Computed values

formula & symmetry & method & remark & result \\
\hline
CoH$_{10}$P$_4$O$_{16}$ & P-1 & r²SCAN+U+rVV10 & - & bulk elastic modulus 36 GPa \\
C$_{20}$H$_{34}$N$_4$O$_8$Pd & P-1 & r²SCAN + SOC & - & valence-band spin splitting Δ$_v$ 0.00 meV; VB spin-splitting coefficient α 0.00 eV Å; spin splitting of the conduction band 0.00 meV; k-linear conduction-band spin-splitting coefficient 0.00 eV Å \\
Cs$_3$La$_3$CeS$_8$ (cesium lanthanum cerium sulfide) & R-3m & r²SCAN+rVV10 shifted to the HSE06 gap & - & n$_o$(589 nm) 2.29; index of refraction for c-polarized light (589 nm) 2.09 \\
Tl2MgGeSe4 & I-42m & r²SCAN+rVV10 shifted to the HSE06 gap & - & n$_o$(589 nm) 3.37; index of refraction for c-polarized light (589 nm) 3.25 \\
CaLa14Al & P4/mmm & DFT-r2SCAN & - & rigidity modulus 15.7 GPa; elastic modulus (E) 38.4 GPa; Poisson's ratio ν 0.22; ρ 5.79 g/cm³; modulus of hydrostatic compression 23.1 GPa; universal elastic anisotropy index 1.1 \\
intermetallic HfTa$_2$Al$_2$ & P4/mbm & DFT-r2SCAN & - & mean net atomic charge of Hf from Bader analysis 1.14 e; mean net atomic charge of Ta from Bader analysis -0.28 e \\
intermetallic BaAg$_2$AuIn & Imm2 & DFT-r2SCAN & - & formation energy -0.40 eV per atom \\
intermetallic SrScAu & P4/nmm & DFT-r2SCAN & - & Drude plasma energy ħΩ_p 2.57 eV; rms Fermi velocity ⟨v_F²⟩^(1/2) 2.49 ×10⁵ m/s; bulk resistivity × electron mean free path 21.4 ×10⁻¹⁶ Ω m²; lowest plasma frequency ω$_p$ 1.72 eV; maximum plasma energy ħω_p 2.90 eV; ρλ product along the best axis 16.8 ×10⁻¹⁶ Ω m² \\
La$_2$AuSb$_4$ (lanthanum gold antimonide) & P-4m2 & r²SCAN+rVV10 & - & electron occupation of the 5d subshell per lanthanum atom 2.2; occupied La 5d band center relative to the Fermi level -2.40 eV; electron occupation of the 4f subshell per lanthanum atom 0.2; occupied La 4f band center relative to the Fermi level -1.35 eV; electron occupation of the 5d subshell per gold atom 9.6; occupied Au 5d band center relative to the Fermi level -5.01 eV \\
AuCeAsO & P4/nmm & DFT-r2SCAN & - & absolute value of the spin moment μ$_S$ at the Ce site (SOC included) 0.31 μ_B \\
NiIn$_2$TiO$_6$ (nickel indium titanium oxide) & R3 & r²SCAN+U & - & CBM effective mass 0.44 m0 \\
ZrNiAs$_2$ (zirconium nickel arsenide) & P4/nmm & DFT-r2SCAN & - & rigidity modulus 64.5 GPa; elastic modulus (E) 168 GPa; Poisson's ratio ν 0.30; ρ 7.65 g/cm³; modulus of hydrostatic compression 138 GPa; universal elastic anisotropy index 0.11 \\
BaGa$_2$SnSe$_6$ (barium gallium tin selenide) & C2/c & r²SCAN+rVV10 & - & energy spacing of the two uppermost valence bands 0.00 eV \\
La$_2$Pd$_6$AlB (lanthanum palladium aluminum boride) & R-3m & DFT-r2SCAN & - & lightness (L*) 75; a* value -4; CIE b* 2; C* (CIELAB color) 4 \\
ZnMnF$_5$ (zinc manganese fluoride) & P2$_1$/c & r²SCAN+U & - & electron effective mass m* along a direction tilted 23° from the reciprocal axis a* 2.0 m0; effective mass of electrons along the crystallographic b axis 2.7 m0 \\
intermetallic WMo$_3$ & R-3m & DFT-r2SCAN & - & unscreened Drude plasma frequency ħω_p 8.17 eV; first (lowest) plasmon energy 10.97 eV; α$_s$ (opaque sample) 35 %; luminous transmittance T$_{lum}$ for a 10 nm thin film 14 %; hyperbolic spectral bandwidth Δ(ħω) 0.00 eV; average interband dielectric loss factor ε″ over the 800–2500 nm band 19 \\
BaPd3Au2 & P6/mmm & DFT-r2SCAN & metallic, and in good metals electrons carry most of the heat & Pugh ratio (K/G) 2.50; longitudinal sound velocity v$_L$ 3.75 km/s; transverse sound velocity 1.91 km/s; average sound velocity 2.14 km/s; Debye characteristic temperature 233 K; κ$_{ph}$,min 0.56 W/(m·K) \\
Na$_3$In$_3$RhO$_8$ (sodium indium rhodium oxide) & R-3m & DFT-r2SCAN & - & average spin moment per Rh atom including induced moments 1 μ_B \\
Ba$_2$N$_2$Te & C2/m & r²SCAN+rVV10 & - & hole effective mass along b 2.4 m0; hole mass parallel to the c-axis 7.8 m0; hole effective mass along a* 11 m0 \\
Sr$_2$LaAgTe$_4$ (strontium lanthanum silver telluride) & P2/m & r²SCAN+rVV10 & - & average QTAIM atomic volume of Ag 23.0 Å³; average QTAIM atomic volume of Sr 20.4 Å³; average QTAIM atomic volume of La 23.4 Å³; average QTAIM atomic volume of Te 46.8 Å³ \\
intermetallic Pd$_4$PtAu$_7$ & P-3m1 & DFT-r2SCAN & - & mean net atomic charge of Pd from Bader analysis 0.04 e; mean net atomic charge of Pt from Bader analysis -0.07 e; mean net atomic charge of Au from Bader analysis -0.02 e \\
silicon diselenide & I4/mcm & r²SCAN+rVV10 & - & hole effective mass in the ab plane 1.7 m0; hole mass parallel to the c-axis 1.3 m0 \\
Cs$_2$GeSiTe$_4$ & Fddd & r²SCAN+rVV10 & - & V$_{zz}$ at the Cs nucleus 6.77 ×10²¹ V/m²; asymmetry parameter η of the Cs EFG tensor 0.41; Cs quadrupolar coupling magnitude 0.561 MHz; position of the highest-frequency peak in the cesium NQR spectrum 0.118 MHz; V$_{zz}$ at the Ge nucleus -1.02 ×10²¹ V/m²; asymmetry parameter η of the Ge EFG tensor 0.52 \\
PdAu3Al & C2/m & DFT-r2SCAN & - & Fermi-level density of states 0.28 per eV per atom \\